{"compound": "cubic PbRhTa", "space_group": "#216", "system": "lattice fixed to that of TaRhSn", "method": "r2SCAN", "computed band gap [eV]": 1.27}